First-principles data

Calculations on Zr2N (P42/mnm, no. 136) with r²SCAN yield an unscreened plasma frequency of 4.0 eV, a root mean square electron velocity on the Fermi surface of 0.48 ×10⁶ m/s, a density of states at the Fermi level for both spins of 0.43 per eV per atom, an electron-phonon interaction constant λel-ph of 0.41, a transport electron-phonon coupling constant of 0.43 and a phonon energy ħω where cumulative λtr(ω) reaches λtr/2 of 24 meV.

With r²SCAN, we obtain for chalcopyrite CuAlS2 (I-42d) a vibrational free energy at 50 K of 47 meV/atom, a vibrational free energy at 100 K of 44 meV/atom, a vibrational free energy at 200 K of 30 meV/atom, a vibrational free energy at 298 K of 7 meV/atom, a vibrational free energy at 600 K of -104 meV/atom and a vibrational free energy at 1000 K of -308 meV/atom.